Computed values

When Ag segregant at the Σ3 (112)[1-10] STGB in bcc Mo (on a Mo site at a distance of 1.4 Å from the grain boundary plane, 1 solute atom per 0.73 nm² of boundary) is calculated with r2SCAN (remark: this method missed its lab check), the impurity segregation energy with respect to the substitutional position in bulk Mo (negative = attractive) is -0.39 eV.